| formula | system | theory | remark | log10 of the reaction rate per free site in s⁻¹ from the gas phase at 1 Torr and 25 °C | log10 of the reaction rate per free site in s⁻¹ from the gas phase at 1 Torr and 250 °C | log10 of the reaction rate per free site in s⁻¹ from the gas phase at 1 Torr and 600 °C | log10 of the rate constant in s⁻¹ for passage from the adsorbed state through the TS at 25 °C | log10 of the rate constant in s⁻¹ for passage from the adsorbed state through the TS at 250 °C | log10 of the rate constant in s⁻¹ for passage from the adsorbed state through the TS at 600 °C |
|---|---|---|---|---|---|---|---|---|---|
| (101) face of low cristobalite (SiO2) bearing 4.9 Cl atoms per nm² | etch step (*O)SiCl3 + Cl2(g) → *OCl + SiCl4(g) (Cl2 breaking the last Si-O back bond; once the site has reacted with 2 HCl), periodic slab with a lateral area of 1.63 nm² | transition-state theory on HSE06-D3(BJ)//r2SCAN+rVV10 | r2SCAN+rVV10 missed its lab check on barriers; a lower path may exist | -44.5 | -24.5 | -13.7 | -39.4 | -17.6 | -6.0 |